r²SCAN+rVV10 gives RbTaOCl4 (C2) a volume of 24.3 Å³/atom.